Simulation summary

Task: estimate the r2SCAN+rVV10 result for PbFCl-type calcium hydride bromide.
Answer: elastic tensor component C11 92.8 GPa, elastic tensor component C12 17.3 GPa, elastic tensor component C13 21.4 GPa, elastic tensor component C33 22.9 GPa, elastic tensor component C44 23.0 GPa and elastic tensor component C66 30.5 GPa

Task: estimate the r²SCAN result for Nb3Mn8In (Cm).
Answer: NN Mn–Mn separation 2.42 Å, NN Nb–Nb separation 2.79 Å, shortest Nb–Mn distance 2.85 Å and shortest Mn–In distance 2.89 Å

Q: What does r²SCAN give for Gd2Mo4O15 (P-1)?
A: The Gd 5d orbital occupancy per atom is 1.1, the mean energy of the filled gadolinium 5d states measured from the valence band edge is -2.95 eV, the Gd 4f orbital occupancy per atom is 7.0, the mean energy of the filled gadolinium 4f states measured from the valence band edge is -2.26 eV, the Mo 4d orbital occupancy per atom is 3.4 and the mean energy of the filled molybdenum 4d states measured from the valence band edge is -3.81 eV.

Q: What does r²SCAN give for Pd4Al3Ge (R3)?
A: The reflectance trough wavelength is 470 nm and the minimum reflectance of the dip is 46 %.

Q: What does r²SCAN give for TaRuSi (Pnma)?
A: The lightness in the CIE L*a*b* color space is 78, the color coordinate a* is -1, the CIELAB b* (+ yellow, − blue) is 2 and the colour coordinate C* (CIELAB) is 2.

Task: estimate the r2SCAN+U result for PbU4O12 (C2/m).
Answer: DOS effective mass md* of the conduction band 30 mₑ, effective density of states at the conduction band edge at room temperature 4.2e+21 cm^-3, E(next same-spin CB) − E(lowest CB) 0.00 eV, valence-band density-of-states effective mass 35 mₑ, effective density of states in the valence band at room temperature 5.2e+21 cm^-3 and E(VB) − E(VB−1) in the spin channel of the valence-band maximum 0.91 eV

Task: estimate the r2SCAN+U result for NaLiMnO3 (C2/m).
Answer: DOS effective mass md* of the conduction band 1.9 mₑ, effective density of states at the conduction band edge at room temperature 6.5e+19 cm^-3, E(next same-spin CB) − E(lowest CB) 0.24 eV, ΔE from CBM to opposite-spin CBM 0.85 eV, hole eff. mass 5.7 mₑ and valence-band density-of-states effective mass 5.7 mₑ

Q: What does r²SCAN give for C14 LuTc2?
A: The lightness in the CIE L*a*b* color space is 83, the color coordinate a* is 2, the CIELAB b* (+ yellow, − blue) is 3 and the colour coordinate C* (CIELAB) is 3.

Task: estimate the r2SCAN+rVV10 result for C4H4O4 (P21/c).
Answer: average partial charge on carbon by Bader partitioning 0.82 e, average partial charge on hydrogen by Bader partitioning 0.40 e and average partial charge on oxygen by Bader partitioning -1.23 e

Q: What does r2SCAN+rVV10 shifted to the HSE06 gap give for C10H10FeN12O2 (P21/c)?
A: The index of refraction at 589 nm for light polarized 49° from the c-axis is 1.59, the refractive index at 589 nm for light polarized at 30° to a is 2.15 and the RI at 589 nm (along b) is 2.27.

Q: What does r²SCAN give for La3Ni2Zn2Si4 (Immm) (remark: metallic, and in good metals electrons carry most of the heat)?
A: The bulk-to-shear modulus ratio is 1.61, the compressional wave velocity is 5.39 km s⁻¹, the sound velocity vT (shear mode) is 3.14 km s⁻¹, the Debye-averaged speed of sound is 3.48 km s⁻¹, the Debye temperature is 385 K and the minimum phonon thermal conductivity is 0.90 W/m·K.

Q: What does r²SCAN give for AuCu3-type UGe3 (Pm-3m)?
A: The maximum spin moment within an atomic sphere is 1.79 μB.